GaInLa$_2$ (space group P4/mmm, no. 123), (1 0 0) facet, InGa termination above 2 La by DFT-r2SCAN -> vacuum work function 4.22 eV
(001) Mn₂NdSi₂ surface (space group I4/mmm, No. 139), terminated by a half-occupied layer of Nd, with Si beneath by DFT-r2SCAN -> vacuum work function 2.49 eV
Mn$_3$B$_4$ (space group Immm, no. 71), (0 1 1) facet, Mn termination above B by DFT-r2SCAN -> vacuum work function 3.91 eV
Sc6PTe3Se2 (space group C2/m), (131) surface, ending in Sc over Sc4PTe3Se2 by DFT-r2SCAN -> vacuum work function 3.25 eV
Ir3Si7 (space group Im-3m), (211) surface, ending in half a plane of Si over 2 Si by DFT-r2SCAN -> vacuum work function 4.66 eV
Mo$_5$B$_2$P (space group I4/mcm, no. 140), (0 0 1) facet, 2 Mo termination above MoB$_2$ by DFT-r2SCAN -> vacuum work function 4.04 eV
Mg5Pd10Si16 (space group F-43m), (110) surface, ending in Si (out of 4 Si) over Mg3Pd4Si4 by DFT-r2SCAN -> vacuum work function 4.68 eV
Zr$_6$ON (space group R32, no. 155), (0001) facet, 3 Zr termination above O, 3 Zr and N by DFT-r2SCAN -> vacuum work function 4.30 eV
La$_2$Sb (space group I4/mmm, no. 139), (1 0 1) facet, half a layer of La termination above La and Sb by r²SCAN+rVV10 -> vacuum work function 2.84 eV
InGaAlSb3 (space group Imm2), (001) surface, ending in Sb over Ga, Sb and Al by r²SCAN+rVV10 -> vacuum work function 5.25 eV
B2 iron rhodium, (1 0 0) facet, half a layer of Fe termination above Rh by DFT-r2SCAN -> vacuum work function 4.02 eV
Ba2Mg17 (space group R-3m), (01-12) surface, ending in Ba over Mg by DFT-r2SCAN -> vacuum work function 3.07 eV
Au$_2$PtIrLa$_4$ (space group P2/m, no. 10), (0 0 1) facet, 2 Au termination above 2 La by DFT-r2SCAN -> vacuum work function 4.15 eV
Ga$_2$Mn$_6$C (space group P4/mmm, no. 123), (1 0 0) facet, Mn$_4$C termination above Mn$_2$Ga$_2$ by DFT-r2SCAN -> vacuum work function 4.45 eV
In$_2$Cu$_2$PdNiZr$_2$ (space group P$\bar{4}$m2, no. 115), (0 0 1) facet, half a layer of PdCu termination above ZrIn by DFT-r2SCAN -> vacuum work function 4.18 eV
Mg$_4$BaSi$_3$ (space group P4/mmm, no. 123), (1 0 0) facet, BaMg$_2$Si termination above Mg$_2$Si$_2$ by DFT-r2SCAN -> vacuum work function 2.96 eV
Ni$_4$La$_3$Ge$_4$ (space group Immm, no. 71), (1 0 7) facet, Ni termination above Ni and 2 Ge by DFT-r2SCAN -> vacuum work function 3.47 eV
ytterbium diboride (space group P6/mmm, no. 191), (10$\bar{1}$1) facet, B termination above Yb by DFT-r2SCAN -> vacuum work function 2.98 eV
AgCu$_4$U (space group F$\bar{4}$3m, no. 216), (1 1 1) facet, half a layer of Ag termination above 3 Cu by DFT-r2SCAN -> vacuum work function 4.23 eV
LaPdSn (space group P-62m), (0001) surface, ending in La3Pd over Pd2Sn3 by DFT-r2SCAN -> vacuum work function 2.96 eV
Ni$_2$Sc$_3$Si$_4$ (space group Pnma, no. 62), (0 0 1) facet, Sc termination above Ni by DFT-r2SCAN -> vacuum work function 3.12 eV
δ-Ni2Al3 (space group P-3m1), (10-10) surface, ending in Al over NiAl by DFT-r2SCAN -> vacuum work function 3.98 eV
FeCo2Ge2 (space group Pmma), (001) surface, ending in Ge over 2 Co by DFT-r2SCAN -> vacuum work function 4.63 eV
Pd$_6$Mg$_5$Si (space group Cmmm, no. 65), (0 2 1) facet, Mg termination above Pd and Mg by DFT-r2SCAN -> vacuum work function 3.56 eV